Simulation summary

According to r²SCAN+rVV10, a free-standing (011) film of 8 cation layers cut from polar orthorhombic (Pca21) Hf0.5Zr0.5O2 (polar axis c, Hf and Zr in alternate planes, with 2 H2O taken up on each face and 1 × (H⁺ taken off on the positive face and H⁺ added on the negative face) per 37 Å² cell) (remark: not checked against measurements) has a surface excess stress parallel to the cell edge of length 5.25 Å (positive values indicate tension) of -0.60 N/m, a surface stress σ_s perpendicular to the 5.25 Å cell vector (negative if compressive) of 1.37 N/m and an unsigned shear surface stress along the cell's 5.25 Å side of 0.13 N/m.